DFT results

formula	space group	system	functional	remark	result
Ta4BaO6	P4/mmm, tetragonal	-	PBEsol	-	electronic DOS in a window of about ±0.4 eV centered on the Fermi energy 0.207 states/eV per atom
Al3CuCoRh(010) surface	Amm2, orthorhombic	4.1 Å thick film	r2SCAN	-	⟨dNN⟩ 2.474 Å; vertical distance between the film's topmost and bottommost nuclei 2.466 Å; separation of the closest pair of atoms 2.414 Å
NiIr2Ti3Si3	P-62m, hexagonal	-	r2SCAN+rVV10	-	cell volume per atom 13.7 A^3/atom
AlRbS2(110) surface	Ama2, orthorhombic	13.1 Å thick film	HSE12+SOC	doubtful: it includes the strain energy of another functional's geometry	γ_surf 0.56 J m⁻²
V2Mo2S3Te5	P3m1, trigonal	-	r2SCAN	-	electronic DOS in a window of about ±0.4 eV centered on the Fermi energy 0.224 states/eV per atom; spin polarization around the Fermi energy 3.74 %; maximum local spin moment 1.117 Bohr magnetons
GaZr3Hf3Sb2(10-10) surface	P-62m, hexagonal	6.5 Å thick film	PET-OMAD-S (machine-learned potential)	-	γ_surf 1.59 J m⁻²
TaHf2VC4	R-3m, rhombohedral	Ti atom occupying a Hf lattice site (Ti_Hf), sublattice concentration 1/8	optB88-vdW	-	electronic DOS in a window of about ±0.4 eV centered on the Fermi energy 0.342 states/eV per atom
Bi2Sb2S3Te3	P2/m, monoclinic	atomically thin sheet, 1L nanosheet	r2SCAN+D4	-	electron affinity 4.86 eV